DFT results

Measurements on CdIn2Se4 (tetragonal pseudocubic, P-42m) find a density of 5.54 g/cm³. r²SCAN+rVV10 gives spinel cadmium indium selenide a crystallographic density D_x of 5.92 g/cc, an energy relative to competing phases of -21 meV atom⁻¹ and a cohesive energy per atom of 3.20 eV/atom.
DFT-r2SCAN predicts that MgAsH (space group Ama2) has a mean atomic volume of 19 A^3/atom.
a calculation of effective masses (r²SCAN on HSE06's structure, without spin-orbit coupling) predicts that BiAlTeO₆ (space group Pna2₁) has a smallest principal effective mass of holes of 1.12 m₀, an effective hole mass m_h* along the direction of largest mass of 2.29 m₀, an energy separation to the next band at the valence band maximum of 0.57 eV, a minimum interband spacing to the next-higher band over near-edge electron states of 0.06 eV, a smallest energy separation to the next band among states near the valence band maximum of 0.26 eV and an absolute CBM offset between spin channels of 0.00 eV.
DFT-r2SCAN gives cesium copper gold sulfide (Cs₂CuAuS₄) (space group Amm2) a calculated VBM–CBM gap of 0.8 eV.
Measurements on SiO2 (amorphous, fused quartz glass) find a density of 2.2 g/cm³ (293 K). Measurements on SiO2 (cristobalite) find a cohesive energy of 6.3739 eV per atom. r²SCAN+rVV10 gives silicon(IV) oxide (SiO₂) (space group Cmc2₁) a crystallographic density D_x of 1.99 g/cc, an energy relative to competing phases of 31 meV atom⁻¹ and a cohesive energy per atom of 6.53 eV/atom.
DFT-r2SCAN gives Mg₂AsI (space group P6₃mc) a mean atomic volume of 27 A^3/atom.
DFT-PBEsol predicts that La2YTh (space group P4/mmm) has a mean atomic volume of 32 A^3/atom.
isotropic Eliashberg theory in r²SCAN predicts that Mo2Al3B10 (space group P6/mmm) has a T_c (iso. Eliashberg, r2SCAN) of 9.8 K.
r²SCAN+rVV10 predicts that RbCrSCl (space group P4/nmm) has a crystallographic density D_x of 3.33 g/cc, an energy relative to competing phases of 76 meV atom⁻¹ and a cohesive energy per atom of 3.76 eV/atom.
DFT-r2SCAN gives strontium calcium lead sulfide (SrCaPb₂S₄) (space group P2₁/m) a conduction-band density of states effective mass of 1.07 m₀, a m*_e along the lightest axis of 0.17 m₀, a heaviest principal electron mass of 5.63 m₀, a splitting between the lowest and next conduction bands at the conduction band minimum of 0.07 eV, a m*_DOS,h of 1.22 m₀ and a smallest principal effective mass of holes of 0.16 m₀.
HSE06+D3 predicts that dithallium oxide (Tl₂O) (space group P6₃/mmc) has a calculated VBM–CBM gap of 0.5 eV.
As measured, SrRe2O8 (phase not stated) has a density of 4.95 g/cm³. DFT-r2SCAN predicts that strontium perrhenate (SrRe₂O₈) (space group P2₁/c) has a crystallographic density D_x of 4.84 g/cc, an energy relative to competing phases of -195 meV atom⁻¹ and a cohesive energy per atom of 5.80 eV/atom.
PBEsol, with HSE06's band energies gives half-Heusler NaMgP (space group F4̄3m) (carriers: holes) a μ_p along the axis of maximum hole mobility, from full matrix elements of 16 cm²/(V s), a μ(m*_DOS/m_0)^(3/2) for holes of 77 cm²/(V s), a hole momentum relaxation time of 11 fs, an abs(S) at n_h = 10¹⁸ cm⁻³ (same model) of 620 uV/K, a proportion of the resistance to hole transport caused by acoustic modes of 25 % and a hole density-of-states effective mass (HSE06 bands) of 2.85 m₀.
DFT-r2SCAN gives magnesium iron phosphide (MgFe₂P₂) (space group I4/mmm) a calculated VBM–CBM gap of 0.0 eV.
the Bethe-Salpeter equation (on r²SCAN's bands) predicts that PSeCl (space group P2₁/c) has a BSE binding energy of the lowest singlet exciton of 0.611 eV, an energy offset ΔE of the lowest optically bright exciton from the lowest singlet state of 0.000 meV, a total oscillator strength per unit volume of the lowest-energy bright exciton of 0.61 per nm³, a polarization-maximized oscillator strength of the lowest bright excitonic transition of 1.8 per nm³ and a singlet–triplet energy gap ΔE_ST of 314.0 meV.
DFT-r2SCAN predicts that LiCm₂HO₃ (space group Immm) has a mean atomic volume of 11 A^3/atom.
r²SCAN+D4 predicts that HgScSBr (space group Pmmn) has a net spin moment of 0.0 μB/atom.
phonons alone in PBEsol, at 300 K gives the Ba-Pt-Zn-In compound BaPt₂Zn₃In₆ (space group P6/mmm) an electron mean free path λ (300 K) of 13.1 nm.
r²SCAN+D4 predicts that scandium(III) iodide (ScI₃) (space group P6₃/mmc) has a calculated VBM–CBM gap of 1.7 eV.
r²SCAN+rVV10 predicts that the Cu-Ag-Al compound CuAg₃Al₉ (space group I4mm) has a calculated VBM–CBM gap of 0.0 eV.
DFT-HSE06 gives Rb₂TeSeS (space group Cm) a calculated direct gap E_g^dir of 1.62 eV.
DFT-PBEsol gives La₃Po₄ (space group Cmmm) a full-QHA α_V/3 at room temperature (PBEsol) of 12.5 10⁻⁶/K and an absolute ratio of negative- to positive-Grüneisen mode contributions to thermal expansion at room temperature (PBEsol) of 1 %.
DFT-r2SCAN predicts that calcium carbide (CaC₆) (space group P6/mmm) has a formation energy from the elements of -0.1 eV/atom.
r²SCAN+D4 predicts that WSe4 (space group Cm) has a smallest energy separation to the next band among states near the valence band maximum of 0.12 eV, a smallest principal effective mass of holes of 1.07 m₀, an effective hole mass m_h* along the direction of largest mass of 16.57 m₀, an energy separation to the next band at the valence band maximum of 0.15 eV and an average in-plane m_h* of 1.11 m₀.